DFT results

rhombohedral UCdO4, (0001) plane strained biaxially by +4.5%; r2SCAN; static dielectric constant 24.3